ordered TiTe1.5Se1.5 (space group Pm) by r2SCAN+D3(BJ) → mass per unit volume 6.110 g/cc, mean distance to the closest neighbouring atom 2.617 Å, unit-cell parameter a 5.526 Å, b-axis lattice constant 3.626 Å, unit-cell edge length c 9.743 Å, angle β between the conventional lattice vectors a and c 95.09 °
Mg2PdIn (space group P4/mmm) by r2SCAN → mass per unit volume 6.062 g/cc, mean distance to the closest neighbouring atom 2.943 Å, mean separation ⟨d⟩ between palladium and its 12 closest neighbors 2.969 Å, mean separation ⟨d⟩ between magnesium and its 12 closest neighbors 2.969 Å
Cu12AgNiGe2 (space group Imm2) by r2SCAN → mass per unit volume 9.148 g/cc, mean distance to the closest neighbouring atom 2.525 Å, unit-cell parameter a 5.174 Å, b-axis lattice constant 8.441 Å, unit-cell edge length c 8.932 Å, mean separation ⟨d⟩ between silver and its 12 closest neighbors 2.629 Å
Re6VTa4Si (space group Amm2) by r2SCAN → mass per unit volume 17.27 g/cc, mean distance to the closest neighbouring atom 2.689 Å, unit-cell parameter a 6.262 Å, b-axis lattice constant 4.436 Å, unit-cell edge length c 13.30 Å, mean separation ⟨d⟩ between vanadium and its 8 closest neighbors 2.701 Å
Bi5AsSb2Se4Te8 (space group Pm) by HSE06+D3 → mass per unit volume 7.132 g/cc, mean distance to the closest neighbouring atom 2.904 Å, unit-cell parameter a 7.363 Å, b-axis lattice constant 4.214 Å, unit-cell edge length c 20.41 Å, angle β between the conventional lattice vectors a and c 96.91 °
Ag2Zr2Si3Ge (space group P-4m2) by r2SCAN → mass per unit volume 6.667 g/cc, mean distance to the closest neighbouring atom 2.710 Å, mean separation ⟨d⟩ between germanium and its 8 closest neighbors 2.780 Å, mean separation ⟨d⟩ between silicon and its 8 closest neighbors 2.750 Å
Mo2ZrHfSi2 (space group Pmn21) by r2SCAN → mass per unit volume 8.605 g/cc, mean distance to the closest neighbouring atom 2.589 Å, unit-cell parameter a 3.503 Å, b-axis lattice constant 6.960 Å, unit-cell edge length c 8.196 Å, mean separation ⟨d⟩ between hafnium and its 9 closest neighbors 2.886 Å
Ag4ScCaSrGe3 (space group I212121) by r2SCAN → mass per unit volume 6.281 g/cc, mean distance to the closest neighbouring atom 2.761 Å, unit-cell parameter a 6.008 Å, b-axis lattice constant 6.008 Å, unit-cell edge length c 24.08 Å, mean separation ⟨d⟩ between calcium and its 12 closest neighbors 3.316 Å
Ni6MgAs3P (space group P-6m2) by r2SCAN → mass per unit volume 7.416 g/cc, mean distance to the closest neighbouring atom 2.356 Å, unit-cell parameter a 6.812 Å, unit-cell edge length c 3.522 Å, mean separation ⟨d⟩ between arsenic and its 6 closest neighbors 2.397 Å, mean separation ⟨d⟩ between phosphorus and its 6 closest neighbors 2.317 Å
BaCa3Zr2Ti2O12 (space group R3m) by r2SCAN → mass per unit volume 4.604 g/cc, mean distance to the closest neighbouring atom 2.073 Å, unit-cell parameter a 5.662 Å, unit-cell edge length c 28.36 Å, mean separation ⟨d⟩ between calcium and its 12 closest neighbors 2.847 Å
CoZrHf2 (space group Cmc21) by r2SCAN → mass per unit volume 10.91 g/cc, mean distance to the closest neighbouring atom 2.562 Å, unit-cell parameter a 3.197 Å, b-axis lattice constant 10.73 Å, unit-cell edge length c 9.001 Å, mean separation ⟨d⟩ between zirconium and its 2 closest neighbors 2.555 Å
SnLiRbBr3Cl3 (space group P1) by HSE06 → mass per unit volume 3.098 g/cc, mean distance to the closest neighbouring atom 2.611 Å, unit-cell parameter a 6.751 Å, b-axis lattice constant 6.749 Å, unit-cell edge length c 7.508 Å, mean separation ⟨d⟩ between chlorine and its 2 closest neighbors 2.514 Å
Re8U3Sc (space group P3m1) by PBEsol → mass per unit volume 17.82 g/cc, mean distance to the closest neighbouring atom 2.696 Å, unit-cell parameter a 5.373 Å, unit-cell edge length c 8.383 Å, mean shortest distance from U to any other atom 2.815 Å, mean shortest distance from Sc to any other atom 3.031 Å
ReKCl6 (space group Fm-3m) by r2SCAN → mass per unit volume 2.278 g/cc, mean distance to the closest neighbouring atom 2.415 Å, unit-cell parameter a 10.85 Å, mean shortest distance from Cl to any other atom 2.316 Å
Ta2Sr3Ba3N6 (space group Pm) by HSE06 → mass per unit volume 5.949 g/cc, mean distance to the closest neighbouring atom 2.254 Å, unit-cell parameter a 7.283 Å, b-axis lattice constant 5.650 Å, unit-cell edge length c 7.684 Å, angle β between the conventional lattice vectors a and c 98.39 °
Ti4Ni3PtGe4 (space group P-43m) by HSE06 → mass per unit volume 7.671 g/cc, mean distance to the closest neighbouring atom 2.450 Å, unit-cell parameter a 5.695 Å, mean separation ⟨d⟩ between platinum and its 8 closest neighbors 2.533 Å, mean separation ⟨d⟩ between nickel and its 8 closest neighbors 2.444 Å
LaLi2SbO4 (space group Imma) by HSE06 → mass per unit volume 5.093 g/cc, mean distance to the closest neighbouring atom 2.067 Å, unit-cell parameter a 4.844 Å, b-axis lattice constant 4.913 Å, unit-cell edge length c 18.55 Å, mean shortest distance from La to any other atom 2.141 Å
NbTaSc2O8 (space group Cm) by r2SCAN → mass per unit volume 4.944 g/cc, mean distance to the closest neighbouring atom 1.935 Å, unit-cell parameter a 12.91 Å, b-axis lattice constant 3.907 Å, unit-cell edge length c 6.855 Å, angle β between the conventional lattice vectors a and c 107.1 °
PbSn2Si3C4Ge2 (space group P1) by r2SCAN → mass per unit volume 5.923 g/cc, mean distance to the closest neighbouring atom 2.063 Å, unit-cell parameter a 6.158 Å, b-axis lattice constant 6.168 Å, unit-cell edge length c 6.384 Å, mean separation ⟨d⟩ between tin and its 4 closest neighbors 2.396 Å
Ge5S6 (space group C2/m) by PBEsol → mass per unit volume 4.390 g/cc, mean distance to the closest neighbouring atom 2.524 Å, unit-cell parameter a 6.334 Å, b-axis lattice constant 11.01 Å, unit-cell edge length c 6.381 Å, angle β between the conventional lattice vectors a and c 109.2 °
HgAgCuSiS4 (space group I-4) by r2SCAN → mass per unit volume 5.300 g/cc, mean distance to the closest neighbouring atom 2.267 Å, unit-cell parameter a 5.576 Å, unit-cell edge length c 10.65 Å, mean separation ⟨d⟩ between silver and its 4 closest neighbors 2.529 Å, mean separation ⟨d⟩ between copper and its 4 closest neighbors 2.294 Å
ordered MgS0.5Te0.5 (space group I-42d) by HSE06 → mass per unit volume 3.136 g/cc, mean distance to the closest neighbouring atom 2.549 Å, unit-cell parameter a 6.068 Å, unit-cell edge length c 11.98 Å, mean separation ⟨d⟩ between sulfur and its 4 closest neighbors 2.473 Å
EuCaPBr (space group P2/m) by PBEsol → mass per unit volume 4.747 g/cc, mean distance to the closest neighbouring atom 2.902 Å, unit-cell parameter a 7.264 Å, b-axis lattice constant 4.187 Å, unit-cell edge length c 7.387 Å, angle β between the conventional lattice vectors a and c 109.4 °
Cd2ZnCo6Si3 (space group Cmmm) by r2SCAN → mass per unit volume 8.488 g/cc, mean distance to the closest neighbouring atom 2.403 Å, unit-cell parameter a 3.840 Å, b-axis lattice constant 11.52 Å, unit-cell edge length c 6.438 Å, mean separation ⟨d⟩ between zinc and its 14 closest neighbors 2.770 Å